Calculated properties

formula	symmetry	method	bulk modulus B [GPa]
Zn4SeTe3	R3m, No. 160	DFT (PBEsol)	53
NbCoSi2	P4/nmm	HSE06 hybrid DFT	196